## MnPt₉In₂ (P4/mmm, #123)
r²SCAN results
unsigned quadrupole coupling constant (QCC) of In: 11.0 MHz
highest zero-field quadrupole resonance frequency of the In nuclei: 1.83 MHz

## SrCa4Co2N4 (P4/ncc)
r²SCAN results
unsigned quadrupole coupling constant (QCC) of Ca: 3.32 MHz
highest zero-field quadrupole resonance frequency of the Ca nuclei: 0.686 MHz
electric field gradient Vzz at Co: -3.55 ×10²¹ V/m²
EFG asymmetry parameter η at the Co site: 0.81
unsigned quadrupole coupling constant (QCC) of Co: 36.1 MHz
highest zero-field quadrupole resonance frequency of the Co nuclei: 7.18 MHz

## SrCuAu (P6̄m2, #187)
r²SCAN results
unsigned quadrupole coupling constant (QCC) of Cu: 28.2 MHz
highest zero-field quadrupole resonance frequency of the Cu nuclei: 14.1 MHz

## Pd₉InAl₂ (P4/mmm, #123)
r²SCAN results
unsigned quadrupole coupling constant (QCC) of Al: 0.469 MHz
highest zero-field quadrupole resonance frequency of the Al nuclei: 0.141 MHz

## GdCrRuO₆ (Cc, #9)
r²SCAN+U results
unsigned quadrupole coupling constant (QCC) of Cr: 25.3 MHz
highest zero-field quadrupole resonance frequency of the Cr nuclei: 12.7 MHz
electric field gradient Vzz at Ru: 5.74 ×10²¹ V/m²
EFG asymmetry parameter η at the Ru site: 0.36
unsigned quadrupole coupling constant (QCC) of Ru: 63.9 MHz
highest zero-field quadrupole resonance frequency of the Ru nuclei: 18.7 MHz

## Pd₂Be (I4/mmm, #139)
r²SCAN results
unsigned quadrupole coupling constant (QCC) of Be: 0.059 MHz
highest zero-field quadrupole resonance frequency of the Be nuclei: 0.029 MHz

## HfZrCTe (P-3m1)
r²SCAN results
unsigned quadrupole coupling constant (QCC) of Zr: 15.0 MHz
highest zero-field quadrupole resonance frequency of the Zr nuclei: 4.49 MHz
electric field gradient Vzz at Te: 11.9 ×10²¹ V/m²
EFG asymmetry parameter η at the Te site: 0.00

## ZrNb₂V₉ (R3̄m, #166)
r²SCAN results
unsigned quadrupole coupling constant (QCC) of Nb: 29.0 MHz
highest zero-field quadrupole resonance frequency of the Nb nuclei: 4.84 MHz

## NiCoSe₄ (P2/m, #10)
r²SCAN+rVV10 results
unsigned quadrupole coupling constant (QCC) of Co: 23.9 MHz
highest zero-field quadrupole resonance frequency of the Co nuclei: 5.12 MHz

## Ti₂MnIr (P4/mmm, #123)
r²SCAN results
unsigned quadrupole coupling constant (QCC) of Mn: 23.5 MHz
highest zero-field quadrupole resonance frequency of the Mn nuclei: 7.05 MHz

## Nd₂ScCrO₆ (P2₁/c, #14)
r²SCAN+U results
unsigned quadrupole coupling constant (QCC) of Cr: 2.40 MHz
highest zero-field quadrupole resonance frequency of the Cr nuclei: 1.24 MHz

## BaPd₂Zn₂ (I4/mmm, #139)
r²SCAN results
unsigned quadrupole coupling constant (QCC) of Pd: 90.8 MHz
highest zero-field quadrupole resonance frequency of the Pd nuclei: 27.2 MHz
electric field gradient Vzz at Zn: 2.95 ×10²¹ V/m²
EFG asymmetry parameter η at the Zn site: 0.00
unsigned quadrupole coupling constant (QCC) of Zn: 8.69 MHz
highest zero-field quadrupole resonance frequency of the Zn nuclei: 2.61 MHz